1. Zr adatom on W(211): transition-state theory on PBEsol (remark: the same calculation in r2SCAN+rVV10 missed its lab check on barriers) rate per path of hopping in the second easiest direction (25 °C) 2.1e-36 s⁻¹, rate per path of hopping in the second easiest direction (100 °C) 1.1e-26 s⁻¹, rate per path of hopping in the second easiest direction (250 °C) 1.3e-15 s⁻¹, rate per path of hopping in the second easiest direction (400 °C) 1.7e-09 s⁻¹
2. zinc-blende boron nitride, N-site C, spin-polarized, total moment 1 μB at charge state 0 and 0 μB at charge state -1: HISS (remark: such values missed their lab check) vertical emission energy if radiative (electron capture at charge 0) 4.18 eV, vertical photoionization energy (electron release from charge -1) 6.15 eV, vertical emission energy if radiative (hole capture at charge -1) 0.50 eV, vertical photoionization energy (hole release from charge 0) 2.48 eV
3. Si(110) surface with all other sites capped by H, band of the rock of GeH3 bonded to Ge (mixed with the motion of the slab's own bonds; one mode per cell) at the reacting site after the step Ge2H6(g) → Ge2H5* + H* (at two bonded surface atoms (bare Si and bare Si)), slab model with a cell area of 1.3 nm²: rev-vdW-DF2 (remark: not checked against measurements; the product may have lower forms) infrared intensity (per cell, field normal to the surface) 10 km/mol
4. NiSi (nickel monosilicide) in Pnma, no. 62, random distribution of Mg on the Si sublattice, Si-site fraction 6%, overall site fraction 3.1/100: PBEsol density of states at the Fermi level 0.25 states/(eV atom)
5. GaN (gallium nitride), Ga-site Re, charge state +2, 2 unpaired electrons, free-carrier scattering neglected, directionally averaged: HSE06 (partly with r2SCAN force constants) + T-matrix and Boltzmann transport (remark: the same calculation in r2SCAN missed its lab check on dopants that give free carriers; the defect's scattering is probably a little low; leaves out scattering by the defect's spin or reorientation; from a small supercell, whose images affect the defect strongly) threshold defect concentration (lowering the lattice thermal conductivity at 300 K by 10%) 3.3e+18 cm⁻³, threshold defect concentration (lowering the lattice thermal conductivity at 300 K by 50%) 5e+19 cm⁻³
6. Al$_3$Ir in P6$_3$/mmc, no. 194, self-supporting film (orientation (10$\bar{1}$0), thickness 1.2 nm), 10 atomic layers, Al-terminated on both sides, T = 300 K, transport along [0001]: r2SCAN (remark: not checked against measurements; partly reconstructed from the ideal cut) ballistic conductance per width (Fermi level shifted by -0.2 eV) 2.98 G₀/nm, ballistic conductance per width (Fermi level shifted by -0.1 eV) 2.39 G₀/nm, ballistic conductance per width (Fermi level shifted by +0.1 eV) 3.04 G₀/nm, ballistic conductance per width (Fermi level shifted by +0.2 eV) 3.35 G₀/nm
7. δ-ZnCl2(100), ligand transfer Cl* + Zn(C2H5)2 → C2H5* + ZnCl(C2H5), which hands C2H5 to a top Zn atom (originally bonded to 4 Cl), 1.82 nm² cell: rev-vdW-DF2//r2SCAN+rVV10 (remark: not checked against measurements) adsorption energy before reaction (negative if bound) -0.45 eV, reaction energy (from the separated reactants to the separated products) 0.43 eV, reaction energy (from the separated reactants to the adsorbed products, before desorption) 0.20 eV, desorption energy of the gaseous product 0.23 eV, reaction energy (from the separated reactants to the separated products, in the surface's lowest form found) 0.32 eV
8. aqueous equilibrium [Sc(H$_2$O)$_7$]³⁺ + C$_6$H$_5$O$_7$³⁻ ⇌ [Sc(C$_6$H$_5$O$_7$)(H$_2$O)$_4$] + 3 H$_2$O, ligand, in any protonation state: citrate: r2SCAN-D4/SMD//B3LYP-D4 with 12 explicit outer waters (remark: the same calculation in ωB97M-V/SMD missed its lab check; the method's mean absolute error on like measurements is 2.9 log units) log10 of the binding constant at 25 °C 19.9
9. pre-reactive complex in the gas-phase reaction of IrCl3 with (CH3)2NNH2 forming Ir(CH3N(CH3)NH)Cl2 and HCl, in the S = 1 spin state: ωB97X-D3(BJ) entropy at 298 K and 1 bar relative to the separated reactants -185.3 J/(mol K), total Hirshfeld charge on the first reactant's atoms -0.34 e, net spin population on the first reactant's atoms 1.97
10. CoSi$_2$ (cobalt disilicide) in Fm$\bar{3}$m, no. 225, B interstitial, B on the Co site with the host atom pushed off it, p(B$_2$H$_6$) = p(H$_2$) = 1 bar, assuming no compound formation: RPBE on rescaled r2SCAN geometries (remark: not checked against measurements; the lowest interstitial has a host atom off its site, which may take a high barrier to reach; in the undisturbed crystal it would dissolve less, bind to vacancies much more strongly and perhaps move faster) log10 of the solubility in B atoms per host atom (100 °C) -5.0
11. non-crystalline Ga$_2$O$_3$, O atom (bonded to 3 Ga; 2.82 Å from the defect) at an O vacancy (charge +2; the missing O was bonded to 4 Ga; nearest metals Ga at 2.1 Å, Ga at 2.2 Å, Ga at 2.3 Å, Ga at 2.5 Å and Ga at 3.4 Å): LAK on r2SCAN geometries (remark: such values missed their lab check; a learned potential made the glass) quadrupole coupling C_Q of ¹⁷O 5.22 MHz
12. Al$_3$Ni$_2$ in P$\bar{3}$m1, no. 164, vacancy-mediated Ru diffusion, substitutional on the Ni site, paired with V_Ni: r2SCAN (remark: this method missed its lab check; the whole cell distorts, so it may depend on the cell's size) activation energy of diffusion at a fixed vacancy concentration 2.51 eV
13. amorphous In-Ga-Zn oxide (In:Ga:Zn = 5:1:3), O atom (bonded to 1 In, 1 Ga and 1 Zn at 1.84 to 2.11 Å), defect-free, quenched sample 5: HSE06 on r2SCAN geometries (remark: such values missed their lab check; a learned potential made the glass) quadrupole coupling C_Q of ¹⁷O 5.65 MHz
14. adsorbate-free cubic-phase TaN(100) with structural distortion, N atom (bonded to Ta of the surface) of adsorbed atomic N, adsorbed at an areal density of 0.65/nm²: r2SCAN+rVV10 (remark: the thin slab distorts; the surface is metastable, as it has a lower form; a bond of the surface opens) bond length N-Ta (to the surface) 1.71 Å, height above the adsorbate-free surface's top heavy atom 1.7 Å
15. bare Ru(0001), band of the Ru-C stretch of CH bonded to two C and Ru (mixed with the skeletal bend at CH bonded to two C and Ru; the lower in wavenumber of 2 such; 2 modes per cell) at the reacting site after the step RuCp2 → Ru(C5H5)* + C5H5*, 1.0 nm² cell: r2SCAN+rVV10 (remark: such values missed their lab check in r2SCAN+rVV10; the product may have lower forms) harmonic wavenumber (intensity-weighted mean) 306 cm-1, harmonic wavenumber with D in place of H 283 cm-1
16. amorphous InGaZnO$_4$ with a low mass density of 4.75 g cm⁻³, In atom (neighbours O at 2.07, 2.10, 2.17, 2.17 and 2.41 Å; nearest metal Zn at 3.06 Å; 2.32 Å from the defect) at an O vacancy (charge +2; the missing O was bonded to 2 In and 1 Ga; nearest metals Ga at 2.1 Å, In at 2.3 Å, In at 3.2 Å, In at 3.2 Å and Zn at 4.0 Å): r2SCAN (remark: such values missed their lab check, which had only other elements; a learned potential made the glass; includes a lasting rearrangement of the glass) quadrupole coupling C_Q of ¹¹⁵In 259 MHz, field-gradient asymmetry η 0.42
17. AlN (aluminum nitride), C-Ga pair ($\mathrm{C_{N}}$–$\mathrm{Ga_{Al}}$), charge +1, spin 1, about C1 symmetry, nucleus: Al with 3 N at 1.85 to 1.89 Å and 1 C at 1.98 Å, 1.98 Å from the atom with the most spin: DD-PBE0 on HSE06 geometries (remark: the isotropic part lacks core polarization) isotropic ²⁷Al hyperfine coupling a -18.8 MHz, axial ²⁷Al hyperfine coupling b (A∥ = a + 2b) 2.28 MHz
18. the reaction SiH3N(CH3)2* → SiH2N(CH3)2* + H* on Si-terminated NiSi2(111) precovered with 1.7 PF3 per nm², 1.15 nm² cell: harmonic transition-state theory on optB88-vdW//rev-vdW-DF2 (remark: the same calculation in rev-vdW-DF2 missed its lab check on clean surfaces' barriers; an adsorbed state may be short-lived; the barrier may be too high, as the path starts above the reactants' lowest state; the saddle has no imaginary mode on a rigid slab; may be too fast, as any rise to the separated fragments isn't counted) log10 of the forward rate constant in s⁻¹ (200 °C) 5.6, log10 of the forward rate constant in s⁻¹ (300 °C) 6.7, log10 of the forward rate constant in s⁻¹ (400 °C) 7.5
19. MoO2F2 adsorbed on Mo(110) precovered with 10.7 F per nm², 1.12 nm² cell: r2SCAN+rVV10//rev-vdW-DF2 (remark: the same calculation in rev-vdW-DF2 missed its lab check on clean surfaces; the layer rearranges into a higher form than its reference, and a lower one may exist; it may split as it lands; the layer has a lower arrangement that the search missed) change in adsorption energy from the clean surface (positive if weaker) 0.92 eV
20. acidic In–N hydrolysis (cluster: In(OH)$_2$(H$_2$O)-NHIn(OH)$_2$(H$_2$O), model for: InN, etchant: aq. H$_3$O⁺), 3 additional explicit water molecules, 1 M etchant, hydrolysis: ωB97M-V/C-PCM//B3LYP-D4 (remark: this method missed its lab check; includes the metal's uptake of water; the metal may hold too few waters; forms with a further bridge, which can be much lower, were left out) Gibbs energy of the reactant complex relative to the separated reactants (25 °C) -109.1 kJ/mol, Gibbs energy of the transition state relative to the separated reactants (In-N breaks and H transfer, 25 °C) -29.8 kJ/mol, Gibbs energy of the product complex relative to the separated reactants (25 °C) -123.0 kJ/mol
21. amorphous Ga-Zn-O with Ga:Zn = 1:5, O atom (bonded to 4 Zn; 3.15 Å from the defect) at an O vacancy holding two H (charge +2; as one H on metal and a hydroxyl; the missing O was bonded to 4 Zn; nearest metals Zn at 1.9 Å, Zn at 2.0 Å, Zn at 2.4 Å, Zn at 2.7 Å and Zn at 3.5 Å): LAK on r2SCAN geometries (remark: such values missed their lab check; a learned potential made the glass) quadrupole coupling C_Q of ¹⁷O -2.44 MHz
22. the gas-phase dissociation CrCpF → CrCp + F: B2GP-PLYP-D3(BJ)//ωB97X-D3(BJ) (remark: not checked against measurements) bond dissociation energy at 0 K 5.60 eV
23. alpha-quartz germania in P3$_1$21, no. 152, Ge-site Hf, charge +1, spin 1/2, about C1 symmetry, nucleus: Ge with 4 O at 1.73 to 1.76 Å, 3.59 Å from the atom with the most spin: r2SCAN on HSE06 geometries quadrupole coupling eQVzz/h of ⁷³Ge -16.3 MHz, net spin on the atom (in its Voronoi cell) -0.001 electrons
24. Ge(110) capped by a monolayer of F, one on each topmost Ge, etch step (*Ge)(*GeF)2GeF + NH3(g) → (*Ge)(*GeF)2Ge(NH2) + HF(g) (NH3 replacing F), in-plane supercell area: 1.36 nm2: rev-vdW-DF2//r2SCAN+rVV10 (remark: not checked against measurements) adsorption energy before reaction (negative if bound) -0.92 eV, reaction energy (from the separated reactants to the separated products) 0.15 eV, reaction energy (from the separated reactants to the separated products, at the best site found) 0.05 eV, reaction energy (from the separated reactants to the adsorbed products, before desorption) -0.26 eV, desorption energy of the gaseous product 0.41 eV